DFT results

We ran r²SCAN+SOC on the (11-20) surface of trigonal Al<sub>2</sub>In<sub>2</sub>N<sub>3</sub>P (space group P3m1) (5.1 Å thick film) and found that its electron affinity is 4.18 eV.